DFT results

crystal  symmetry  experiment  method  result
calcite-type MgCO₃  -  -  HSE06+D3  theoretical band gap 7.23 eV
ferroelectric LiNbO₃  R3c  shear modulus 68 GPa, Young's modulus 170 GPa, Poisson's ratio 0.25, C11 202 GPa (single crystal, 298 K), C12 53 GPa (single crystal, constant field), C13 75 GPa (single crystal, constant field)  r²SCAN  isotropic shear modulus 67.1 GPa; isotropic Young's modulus 169 GPa; isotropic Poisson's ratio 0.258; elastic constant C11 206 GPa; elastic constant C12 61.9 GPa; elastic constant C13 68.7 GPa
cubic Laves phase LaAl₂  Fd3̄m  bulk modulus 69 GPa  optB88-vdW  bulk modulus 67 GPa
1T-VSe₂  -  -  optB86b-vdW  spin moment of V 0.57 μB